formula; space group; functional; remark; enthalpy of mixing ΔH_mix from the Cm end members SnGeTe2 and SnGeSe2 [meV per atom]
Sn2Ge2Te3Se; Cm; DFT-PBE; doubtful: the cell and its end members may not have kept one structure; 3.876